r2SCAN with spin–orbit coupling predicts that holes in AgZnF3 (R-3c) (remark: The holes are so heavy that they may hop rather than move in bands, which the calculation assumes) has a Seebeck coefficient at 600 K and a carrier concentration of 1e+18 cm⁻³ of 928 μV/K, a Seebeck coefficient at 600 K and a carrier concentration of 1e+19 cm⁻³ of 729 μV/K, a Seebeck coefficient at 600 K and a carrier concentration of 1e+20 cm⁻³ of 531 μV/K and a Seebeck coefficient at 600 K and a carrier concentration of 1e+21 cm⁻³ of 331 μV/K.
r2SCAN with spin–orbit coupling gives electron transport in orthorhombic Ca3ZnO4 (Pmn21) a Seebeck coefficient at 600 K and a carrier concentration of 1e+18 cm⁻³ of -474 μV/K, a Seebeck coefficient at 600 K and a carrier concentration of 1e+19 cm⁻³ of -279 μV/K and a Seebeck coefficient at 600 K and a carrier concentration of 1e+20 cm⁻³ of -111 μV/K.
r2SCAN with spin–orbit coupling gives holes in Cs2PtF6 (P-3m1) (remark: The holes are so heavy that they may hop rather than move in bands, which the calculation assumes) a Seebeck coefficient at 600 K and a carrier concentration of 1e+18 cm⁻³ of 807 μV/K, a Seebeck coefficient at 600 K and a carrier concentration of 1e+19 cm⁻³ of 608 μV/K, a Seebeck coefficient at 600 K and a carrier concentration of 1e+20 cm⁻³ of 409 μV/K and a Seebeck coefficient at 600 K and a carrier concentration of 1e+21 cm⁻³ of 204 μV/K.
HSE06 with spin–orbit coupling predicts that holes in Al2Se2S (Imm2) has a Seebeck coefficient at 600 K and a carrier concentration of 1e+18 cm⁻³ of 674 μV/K, a Seebeck coefficient at 600 K and a carrier concentration of 1e+19 cm⁻³ of 475 μV/K, a Seebeck coefficient at 600 K and a carrier concentration of 1e+20 cm⁻³ of 280 μV/K and a Seebeck coefficient at 600 K and a carrier concentration of 1e+21 cm⁻³ of 102 μV/K.
r2SCAN with spin–orbit coupling predicts that holes in Zn2VN3 (Cmc21) has a Seebeck coefficient at 600 K and a carrier concentration of 1e+18 cm⁻³ of 684 μV/K, a Seebeck coefficient at 600 K and a carrier concentration of 1e+19 cm⁻³ of 486 μV/K, a Seebeck coefficient at 600 K and a carrier concentration of 1e+20 cm⁻³ of 291 μV/K and a Seebeck coefficient at 600 K and a carrier concentration of 1e+21 cm⁻³ of 122 μV/K.
HSE06 with spin–orbit coupling predicts that hole-type charge carriers in half-Heusler TiIrSb (F-43m) has a Seebeck coefficient at 600 K and a carrier concentration of 1e+18 cm⁻³ of 675 μV/K, a Seebeck coefficient at 600 K and a carrier concentration of 1e+19 cm⁻³ of 477 μV/K, a Seebeck coefficient at 600 K and a carrier concentration of 1e+20 cm⁻³ of 285 μV/K and a Seebeck coefficient at 600 K and a carrier concentration of 1e+21 cm⁻³ of 131 μV/K.
r2SCAN with spin–orbit coupling gives electron transport in tetragonal ordered InAs0.5P0.5 (I-42d) (remark: The undoped crystal's own electrons and holes change the coefficient by 10 μV/K or more up to 10¹⁸ per cm³ at 900 K, and the second set's often at heavier doping and lower temperature too. Those values hang on the gap, and on giving electrons and holes the same relaxation time. r2SCAN usually makes a gap too narrow. HSE06 gives these bands a gap of 0.88 eV) a Seebeck coefficient at 600 K and a carrier concentration of 1e+18 cm⁻³ of -211 μV/K and a Seebeck coefficient at 600 K and a carrier concentration of 1e+19 cm⁻³ of -81 μV/K.
HSE06 with spin–orbit coupling predicts that electrons in Mg4V2O9 (P-3c1) (remark: The electrons are so heavy that they may hop rather than move in bands, which the calculation assumes) has a Seebeck coefficient at 600 K and a carrier concentration of 1e+18 cm⁻³ of -831 μV/K, a Seebeck coefficient at 600 K and a carrier concentration of 1e+19 cm⁻³ of -633 μV/K, a Seebeck coefficient at 600 K and a carrier concentration of 1e+20 cm⁻³ of -435 μV/K and a Seebeck coefficient at 600 K and a carrier concentration of 1e+21 cm⁻³ of -237 μV/K.
HSE06 with spin–orbit coupling gives electron transport in orthorhombic ordered Hg0.25Cd0.75O (Pmn21) a Seebeck coefficient at 600 K and a carrier concentration of 1e+18 cm⁻³ of -317 μV/K, a Seebeck coefficient at 600 K and a carrier concentration of 1e+19 cm⁻³ of -145 μV/K and a Seebeck coefficient at 600 K and a carrier concentration of 1e+20 cm⁻³ of -51 μV/K.
r2SCAN with spin–orbit coupling predicts that electron transport in trigonal LiSmCu2P2 (P-3m1) (remark: The undoped crystal's own electrons and holes change the coefficient by 10 μV/K or more up to 10²⁰ per cm³ at 300 K, up to 10²¹ at 600 K and up to 10²¹ at 900 K, and the second set's often at heavier doping and lower temperature too. Those values hang on the overlap, and on giving electrons and holes the same relaxation time. r2SCAN can close a real gap. In the DFT code and without spin-orbit coupling, HSE06 gives these bands no gap) has a Seebeck coefficient at 600 K and a carrier concentration of 1e+18 cm⁻³ of -6 μV/K, a Seebeck coefficient at 600 K and a carrier concentration of 1e+19 cm⁻³ of -6 μV/K, a Seebeck coefficient at 600 K and a carrier concentration of 1e+20 cm⁻³ of -8 μV/K and a Seebeck coefficient at 600 K and a carrier concentration of 1e+21 cm⁻³ of -19 μV/K.
r2SCAN with spin–orbit coupling gives hole-type charge carriers in tetragonal Sr2CuGaO3S (P4/nmm) (remark: The undoped crystal's own electrons and holes change the coefficient by 10 μV/K or more up to 10¹⁸ per cm³ at 900 K, and the second set's often at heavier doping and lower temperature too. Those values hang on the gap, and on giving electrons and holes the same relaxation time. r2SCAN usually makes a gap too narrow. HSE06 gives these bands a gap of 2.05 eV) a Seebeck coefficient at 600 K and a carrier concentration of 1e+18 cm⁻³ of 666 μV/K, a Seebeck coefficient at 600 K and a carrier concentration of 1e+19 cm⁻³ of 468 μV/K, a Seebeck coefficient at 600 K and a carrier concentration of 1e+20 cm⁻³ of 270 μV/K and a Seebeck coefficient at 600 K and a carrier concentration of 1e+21 cm⁻³ of 81 μV/K.
r2SCAN with spin–orbit coupling predicts that hole-type charge carriers in double perovskite Ba2CaTeO6 has a Seebeck coefficient at 600 K and a carrier concentration of 1e+18 cm⁻³ of 824 μV/K, a Seebeck coefficient at 600 K and a carrier concentration of 1e+19 cm⁻³ of 626 μV/K, a Seebeck coefficient at 600 K and a carrier concentration of 1e+20 cm⁻³ of 428 μV/K and a Seebeck coefficient at 600 K and a carrier concentration of 1e+21 cm⁻³ of 230 μV/K.
HSE06 with spin–orbit coupling predicts that hole-type charge carriers in tetragonal MgZnSnSe4 (I-4) has a Seebeck coefficient at 600 K and a carrier concentration of 1e+18 cm⁻³ of 636 μV/K, a Seebeck coefficient at 600 K and a carrier concentration of 1e+19 cm⁻³ of 440 μV/K, a Seebeck coefficient at 600 K and a carrier concentration of 1e+20 cm⁻³ of 256 μV/K and a Seebeck coefficient at 600 K and a carrier concentration of 1e+21 cm⁻³ of 111 μV/K.
HSE06 with spin–orbit coupling predicts that hole-type charge carriers in monoclinic InAl2P3 (Cc) has a Seebeck coefficient at 600 K and a carrier concentration of 1e+18 cm⁻³ of 663 μV/K, a Seebeck coefficient at 600 K and a carrier concentration of 1e+19 cm⁻³ of 466 μV/K, a Seebeck coefficient at 600 K and a carrier concentration of 1e+20 cm⁻³ of 274 μV/K and a Seebeck coefficient at 600 K and a carrier concentration of 1e+21 cm⁻³ of 109 μV/K.
HSE06 with spin–orbit coupling gives electron transport in monoclinic Sc3OsC4 (C2/m) a Seebeck coefficient at 600 K and a carrier concentration of 1e+18 cm⁻³ of 24 μV/K, a Seebeck coefficient at 600 K and a carrier concentration of 1e+19 cm⁻³ of 24 μV/K, a Seebeck coefficient at 600 K and a carrier concentration of 1e+20 cm⁻³ of 24 μV/K and a Seebeck coefficient at 600 K and a carrier concentration of 1e+21 cm⁻³ of 18 μV/K.
HSE06 with spin–orbit coupling predicts that hole-type charge carriers in orthorhombic RuSbP (Pmn21) has a Seebeck coefficient at 600 K and a carrier concentration of 1e+18 cm⁻³ of 548 μV/K, a Seebeck coefficient at 600 K and a carrier concentration of 1e+19 cm⁻³ of 417 μV/K, a Seebeck coefficient at 600 K and a carrier concentration of 1e+20 cm⁻³ of 233 μV/K and a Seebeck coefficient at 600 K and a carrier concentration of 1e+21 cm⁻³ of 117 μV/K.
r2SCAN with spin–orbit coupling predicts that electron transport in cubic zinc fluorozirconate (remark: The electrons are so heavy that they may hop rather than move in bands, which the calculation assumes) has a Seebeck coefficient at 600 K and a carrier concentration of 1e+18 cm⁻³ of -905 μV/K, a Seebeck coefficient at 600 K and a carrier concentration of 1e+19 cm⁻³ of -706 μV/K, a Seebeck coefficient at 600 K and a carrier concentration of 1e+20 cm⁻³ of -508 μV/K and a Seebeck coefficient at 600 K and a carrier concentration of 1e+21 cm⁻³ of -308 μV/K.
HSE06 with spin–orbit coupling predicts that electron transport in monoclinic GeSiSe3 (C2/m) has a Seebeck coefficient at 600 K and a carrier concentration of 1e+18 cm⁻³ of -511 μV/K, a Seebeck coefficient at 600 K and a carrier concentration of 1e+19 cm⁻³ of -315 μV/K, a Seebeck coefficient at 600 K and a carrier concentration of 1e+20 cm⁻³ of -138 μV/K and a Seebeck coefficient at 600 K and a carrier concentration of 1e+21 cm⁻³ of -70 μV/K.
HSE06 with spin–orbit coupling gives hole-type charge carriers in rhombohedral ZnAl10O16 (R3m) (remark: The holes are so heavy that they may hop rather than move in bands, which the calculation assumes) a Seebeck coefficient at 600 K and a carrier concentration of 1e+18 cm⁻³ of 802 μV/K, a Seebeck coefficient at 600 K and a carrier concentration of 1e+19 cm⁻³ of 604 μV/K, a Seebeck coefficient at 600 K and a carrier concentration of 1e+20 cm⁻³ of 405 μV/K and a Seebeck coefficient at 600 K and a carrier concentration of 1e+21 cm⁻³ of 205 μV/K.
HSE06 with spin–orbit coupling gives electron transport in rhombohedral LaZr3F15 (R3m) (remark: The electrons are so heavy that they may hop rather than move in bands, which the calculation assumes) a Seebeck coefficient at 600 K and a carrier concentration of 1e+18 cm⁻³ of -831 μV/K, a Seebeck coefficient at 600 K and a carrier concentration of 1e+19 cm⁻³ of -632 μV/K, a Seebeck coefficient at 600 K and a carrier concentration of 1e+20 cm⁻³ of -434 μV/K and a Seebeck coefficient at 600 K and a carrier concentration of 1e+21 cm⁻³ of -234 μV/K.
r2SCAN with spin–orbit coupling predicts that hole-type charge carriers in hexagonal Sr3GaN3 (P63/m) (remark: The undoped crystal's own electrons and holes change the coefficient by 10 μV/K or more up to 10¹⁹ per cm³ at 900 K, and the second set's often at heavier doping and lower temperature too. Those values, of which some even have their sign reversed, hang on the gap, and on giving electrons and holes the same relaxation time. r2SCAN usually makes a gap too narrow. HSE06 gives these bands a gap of 1.43 eV) has a Seebeck coefficient at 600 K and a carrier concentration of 1e+18 cm⁻³ of 776 μV/K, a Seebeck coefficient at 600 K and a carrier concentration of 1e+19 cm⁻³ of 583 μV/K, a Seebeck coefficient at 600 K and a carrier concentration of 1e+20 cm⁻³ of 385 μV/K and a Seebeck coefficient at 600 K and a carrier concentration of 1e+21 cm⁻³ of 192 μV/K.
r2SCAN with spin–orbit coupling predicts that hole-type charge carriers in orthorhombic Bi2O2(TeO3) (Aem2) has a Seebeck coefficient at 600 K and a carrier concentration of 1e+18 cm⁻³ of 652 μV/K, a Seebeck coefficient at 600 K and a carrier concentration of 1e+19 cm⁻³ of 454 μV/K, a Seebeck coefficient at 600 K and a carrier concentration of 1e+20 cm⁻³ of 258 μV/K and a Seebeck coefficient at 600 K and a carrier concentration of 1e+21 cm⁻³ of 78 μV/K.
HSE06 with spin–orbit coupling predicts that hole-type charge carriers in monoclinic K2Ag4S3 (C2/m) has a Seebeck coefficient at 600 K and a carrier concentration of 1e+18 cm⁻³ of 569 μV/K, a Seebeck coefficient at 600 K and a carrier concentration of 1e+19 cm⁻³ of 372 μV/K, a Seebeck coefficient at 600 K and a carrier concentration of 1e+20 cm⁻³ of 181 μV/K and a Seebeck coefficient at 600 K and a carrier concentration of 1e+21 cm⁻³ of 42 μV/K.
HSE06 with spin–orbit coupling predicts that electron transport in rhombohedral MgGa2TiO6 (R3) has a Seebeck coefficient at 600 K and a carrier concentration of 1e+18 cm⁻³ of -848 μV/K, a Seebeck coefficient at 600 K and a carrier concentration of 1e+19 cm⁻³ of -649 μV/K, a Seebeck coefficient at 600 K and a carrier concentration of 1e+20 cm⁻³ of -451 μV/K and a Seebeck coefficient at 600 K and a carrier concentration of 1e+21 cm⁻³ of -253 μV/K.
r2SCAN with spin–orbit coupling predicts that electron transport in normal spinel magnesium orthostannate (Fd-3m) has a Seebeck coefficient at 600 K and a carrier concentration of 1e+18 cm⁻³ of -435 μV/K, a Seebeck coefficient at 600 K and a carrier concentration of 1e+19 cm⁻³ of -243 μV/K and a Seebeck coefficient at 600 K and a carrier concentration of 1e+20 cm⁻³ of -88 μV/K.
r2SCAN with spin–orbit coupling predicts that electron transport in triclinic ZrC5H5Br3 (cyclopentadienylzirconium tribromide) (P-1) (remark: The electrons are so heavy that they may hop rather than move in bands, which the calculation assumes) has a Seebeck coefficient at 600 K and a carrier concentration of 1e+18 cm⁻³ of -784 μV/K, a Seebeck coefficient at 600 K and a carrier concentration of 1e+19 cm⁻³ of -585 μV/K, a Seebeck coefficient at 600 K and a carrier concentration of 1e+20 cm⁻³ of -386 μV/K and a Seebeck coefficient at 600 K and a carrier concentration of 1e+21 cm⁻³ of -182 μV/K.
r2SCAN with spin–orbit coupling predicts that electron transport in monoclinic PtP2O7 (platinum(IV) pyrophosphate) (P21/c) has a Seebeck coefficient at 600 K and a carrier concentration of 1e+18 cm⁻³ of -660 μV/K, a Seebeck coefficient at 600 K and a carrier concentration of 1e+19 cm⁻³ of -462 μV/K, a Seebeck coefficient at 600 K and a carrier concentration of 1e+20 cm⁻³ of -269 μV/K and a Seebeck coefficient at 600 K and a carrier concentration of 1e+21 cm⁻³ of -122 μV/K.
r2SCAN with spin–orbit coupling gives hole-type charge carriers in triclinic BiInTa2O8 (P-1) (remark: The holes are so heavy that they may hop rather than move in bands, which the calculation assumes) a Seebeck coefficient at 600 K and a carrier concentration of 1e+18 cm⁻³ of 792 μV/K, a Seebeck coefficient at 600 K and a carrier concentration of 1e+19 cm⁻³ of 594 μV/K, a Seebeck coefficient at 600 K and a carrier concentration of 1e+20 cm⁻³ of 395 μV/K and a Seebeck coefficient at 600 K and a carrier concentration of 1e+21 cm⁻³ of 195 μV/K.
r2SCAN with spin–orbit coupling gives electron transport in rhombohedral TlTbS2 (R-3m) a Seebeck coefficient at 600 K and a carrier concentration of 1e+18 cm⁻³ of -727 μV/K, a Seebeck coefficient at 600 K and a carrier concentration of 1e+19 cm⁻³ of -529 μV/K, a Seebeck coefficient at 600 K and a carrier concentration of 1e+20 cm⁻³ of -332 μV/K and a Seebeck coefficient at 600 K and a carrier concentration of 1e+21 cm⁻³ of -154 μV/K.
HSE06 with spin–orbit coupling predicts that hole-type charge carriers in orthorhombic C8H8Cl2N4Zn (Ccce) has a Seebeck coefficient at 600 K and a carrier concentration of 1e+18 cm⁻³ of 717 μV/K, a Seebeck coefficient at 600 K and a carrier concentration of 1e+19 cm⁻³ of 519 μV/K, a Seebeck coefficient at 600 K and a carrier concentration of 1e+20 cm⁻³ of 322 μV/K and a Seebeck coefficient at 600 K and a carrier concentration of 1e+21 cm⁻³ of 133 μV/K.
r2SCAN with spin–orbit coupling predicts that electrons in FeSi-type RuSi (P213) (remark: The undoped crystal's own electrons and holes change the coefficient by 10 μV/K or more up to 10¹⁹ per cm³ at 300 K, up to 10²¹ at 600 K and up to 10²¹ at 900 K, and the second set's often at heavier doping and lower temperature too. Those values hang on the gap, and on giving electrons and holes the same relaxation time. HSE06 gives these bands a gap of 0.64 eV) has a Seebeck coefficient at 600 K and a carrier concentration of 1e+18 cm⁻³ of -69 μV/K, a Seebeck coefficient at 600 K and a carrier concentration of 1e+19 cm⁻³ of -77 μV/K, a Seebeck coefficient at 600 K and a carrier concentration of 1e+20 cm⁻³ of -152 μV/K and a Seebeck coefficient at 600 K and a carrier concentration of 1e+21 cm⁻³ of -227 μV/K.
r2SCAN with spin–orbit coupling predicts that hole-type charge carriers in tetragonal MgCd2ZnSe4 (I-4) has a Seebeck coefficient at 600 K and a carrier concentration of 1e+18 cm⁻³ of 635 μV/K, a Seebeck coefficient at 600 K and a carrier concentration of 1e+19 cm⁻³ of 437 μV/K, a Seebeck coefficient at 600 K and a carrier concentration of 1e+20 cm⁻³ of 247 μV/K and a Seebeck coefficient at 600 K and a carrier concentration of 1e+21 cm⁻³ of 104 μV/K.